In diffusion along the Σ5(210)[001] STGB in fcc Ir | PBEsol (remark: the same calculation in r2SCAN missed its lab check) | In_Ir–V_Ir pair migration barrier along [001]: 2.87 eV | In_Ir–V_Ir pair migration barrier along [1-20]: 3.03 eV | In interstitial(cy) migration barrier along [001]: 1.94 eV | In interstitial(cy) migration barrier along [1-20]: 2.70 eV